Calculated properties

Hf₂SnTe₆ (C2/m)
functional: HSE06+D3(BJ)
electronic DOS in a window of about ±0.2 eV centered on the Fermi energy: 0.255 states/eV per atom

YbPdAs (P-62m), 4 GPa
functional: DFT-HSE06
remark: doubtful: the pseudopotential, basis or grid may have caused an error
electronic DOS in a window of about ±0.2 eV centered on the Fermi energy: 0.343 states/eV per atom

Ca₂PdZn₂ (Immm)
functional: DFT (LDA)
electronic DOS in a window of about ±0.2 eV centered on the Fermi energy: 0.573 states/eV per atom

Hf₂Ti₂Al₃ (P6/mmm), +3% uniaxial deformation along [1-100], cell otherwise fixed
functional: LAK
electronic DOS in a window of about ±0.2 eV centered on the Fermi energy: 0.407 states/eV per atom

GdCuIn (P-62m)
functional: rMS-RPBEl
electronic DOS in a window of about ±0.2 eV centered on the Fermi energy: 0.533 states/eV per atom
spin polarisation in the vicinity of the Fermi level: -5.84 %
maximum local spin moment: 6.922 μB

MnFeNi₂ (Pmmm), +3% uniaxial deformation along [001], cell otherwise fixed
functional: DFT (LDA)
remark: not the ground state
electronic DOS in a window of about ±0.2 eV centered on the Fermi energy: 1.348 states/eV per atom
mean Fermi speed: 2.185 10⁵ m/s
spin polarisation in the vicinity of the Fermi level: 35.29 %
maximum local spin moment: 2.382 μB

Ni₃Sn (I4/mmm)
functional: DFT-PBEsol
electronic DOS in a window of about ±0.2 eV centered on the Fermi energy: 0.641 states/eV per atom
mean Fermi speed: 3.951 10⁵ m/s
polycrystalline shear modulus in the Voigt-Reuss-Hill approximation: 69.91 GPa
polycrystalline Young's modulus (Hill): 186.8 GPa
C11: 262.1 GPa
C12: 139.6 GPa

Mo2Au (I4/mmm), at 20 GPa
functional: DFT-r2SCAN
electronic DOS in a window of about ±0.2 eV centered on the Fermi energy: 0.631 states/eV per atom
mean Fermi speed: 6.141 10⁵ m/s

Ti₃V₃C₄ (P3m1)
functional: DFT-r2SCAN
electronic DOS in a window of about ±0.2 eV centered on the Fermi energy: 0.451 states/eV per atom
spin polarisation in the vicinity of the Fermi level: 1.56 %
maximum local spin moment: 0.880 μB

Mo₄NiGaC₂ (P-6m2), cell parameters taken from V₄NiGaC₂
functional: WC
electronic DOS in a window of about ±0.2 eV centered on the Fermi energy: 0.846 states/eV per atom

MgSc₄Ir₂ (R-3m)
functional: HSE03
electronic DOS in a window of about ±0.2 eV centered on the Fermi energy: 0.623 states/eV per atom

TiZrCr (Imma)
functional: HSEsol
electronic DOS in a window of about ±0.2 eV centered on the Fermi energy: 0.917 states/eV per atom

TiTaIrRu₅ (Pmm2), cell parameters taken from TiTaIrCo₅
functional: SCAN
electronic DOS in a window of about ±0.2 eV centered on the Fermi energy: 0.875 states/eV per atom

Co₂PdSi₂ (P3m1), cell parameters taken from Co₂NiSi₂
functional: DFT-PBEsol
electronic DOS in a window of about ±0.2 eV centered on the Fermi energy: 0.695 states/eV per atom
spin polarisation in the vicinity of the Fermi level: -39.16 %
maximum local spin moment: 1.674 μB

CoCu₆ (R-3)
functional: HISS
electronic DOS in a window of about ±0.2 eV centered on the Fermi energy: 0.227 states/eV per atom
spin polarisation in the vicinity of the Fermi level: -3.85 %
maximum local spin moment: 1.981 μB

Ba₄Co₂AuZn (P-6m2)
functional: DFT-HSE06
electronic DOS in a window of about ±0.2 eV centered on the Fermi energy: 0.782 states/eV per atom
spin polarisation in the vicinity of the Fermi level: -21.73 %
maximum local spin moment: 2.257 μB

Mo₃Ru₂ (R-3m)
functional: DFT (LDA)
electronic DOS in a window of about ±0.2 eV centered on the Fermi energy: 0.847 states/eV per atom

VMn₂Ge (P4/mmm), (100) plane strained biaxially by +2.4%
functional: DFT (LDA)
electronic DOS in a window of about ±0.2 eV centered on the Fermi energy: 0.874 states/eV per atom
mean Fermi speed: 2.235 10⁵ m/s
spin polarisation in the vicinity of the Fermi level: -57.45 %
maximum local spin moment: 0.610 μB

ZrPtSe₂Te₂ (P-3m1)
functional: DFT-HSE06
electronic DOS in a window of about ±0.2 eV centered on the Fermi energy: 0.150 states/eV per atom

Ta₂SnS₄Se₂ (P3m1), (0001) plane strained biaxially by +2.4%, remaining dimensions unchanged
functional: r2SCAN+D3(BJ)
electronic DOS in a window of about ±0.2 eV centered on the Fermi energy: 0.685 states/eV per atom
E(ε) − E(0): 16.29 meV atom⁻¹
⟨σ_∥⟩ (tension positive): 4.873 GPa

Ca3YTe4 (Cmmm)
functional: rMS-RPBEl
electronic DOS in a window of about ±0.2 eV centered on the Fermi energy: 0.307 states/eV per atom

Mg4In3Ge (P4/mmm)
functional: DFT-PBEsol
remark: doubtful
electronic DOS in a window of about ±0.2 eV centered on the Fermi energy: 0.387 states/eV per atom

Sn3SSe2Te3 (P3m1)
functional: rev-vdW-DF2
electronic DOS in a window of about ±0.2 eV centered on the Fermi energy: 0.426 states/eV per atom

NiCu (Pm-3m)
functional: GW (G0W0@PBEsol)
electronic DOS in a window of about ±0.2 eV centered on the Fermi energy: 1.702 states/eV per atom
spin polarisation in the vicinity of the Fermi level: -53.29 %

θ-Al₂Cu
functional: BEEF-vdW
electronic DOS in a window of about ±0.2 eV centered on the Fermi energy: 0.339 states/eV per atom

Hf5Ru3 (P4/mmm)
functional: TPSS
electronic DOS in a window of about ±0.2 eV centered on the Fermi energy: 0.693 states/eV per atom

Cr₅Rh (P4/mmm)
functional: PBEsol+SOC
remark: doubtful
electronic DOS in a window of about ±0.2 eV centered on the Fermi energy: 0.929 states/eV per atom
maximum local spin moment: 1.987 μB
largest single-atom μ_orb (magnitude): 0.030 μB

YCuSi (P4/nmm), at 3 GPa
functional: optB88-vdW
electronic DOS in a window of about ±0.2 eV centered on the Fermi energy: 0.359 states/eV per atom

Nb2Os (P-3m1)
functional: OFR2
electronic DOS in a window of about ±0.2 eV centered on the Fermi energy: 0.600 states/eV per atom
mean Fermi speed: 5.846 10⁵ m/s

CrFeIr₂ (P2/m)
functional: DFT (LDA)
electronic DOS in a window of about ±0.2 eV centered on the Fermi energy: 1.035 states/eV per atom
maximum local spin moment: 0.000 μB

Pb₄SO₃ (P-43m)
functional: MS-B86bl
electronic DOS in a window of about ±0.2 eV centered on the Fermi energy: 0.182 states/eV per atom

TiNb₂TaC₄ (P2/m), cell parameters taken from TiW₂TaC₄
functional: DFT-r2SCAN
electronic DOS in a window of about ±0.2 eV centered on the Fermi energy: 0.309 states/eV per atom